Computed values

CrGe2F6 (space group P-1, No. 2)
functional: rVV10
highest spin moment of any atom: 3.248 μB